Computed values

Calculations on the etch step (*Si)(*SiH)SiH2 + H(g) → (*SiH)SiH3 + *Si• (H• breaking the Si-Si back bond; once the site has reacted with 1 H2) on Si(110), with one H on each top Si atom (1.25 nm² cell) with r2SCAN+rVV10 yield a new Si-H bond length in the product of 1.48 Å.

Calculations on the etch step (*Si)SiF3 + HF(g) → *SiH + SiF4(g) (HF breaking the last Si-Si back bond; once the site has reacted with 2 F2) on Si0.5Ge0.5(100)(2×1) with two F per dimer (one on each atom) (at the Si initially coordinated to three F (1.56, 1.58, 1.59 Å) and one Si (2.34 Å), cleavage of its 2.34 Å bond, 1.22 nm² surface cell) with r2SCAN+rVV10 (remark: may include the relief of strain in an etched pit; one random arrangement of the alloy; other bonds change too) yield a new Si-H bond length in the product of 1.47 Å.

With r2SCAN+rVV10, we obtain for the reaction O-SiMe2(NMe2)* + H2 → O-SiHMe2* + HNMe2 (co-reactant's ligand exchange; following O-H* + SiMe2(NMe2)2 → O-SiMe2(NMe2)* + HNMe2; the grafted Si is bonded to one O of the surface) on SiO2(101) surface (α-cristobalite) bearing 4.9 OH/nm² as single silanols (periodic surface cell, 1.63 nm²) a length of the newly formed Si-H bond in the product of 1.49 Å.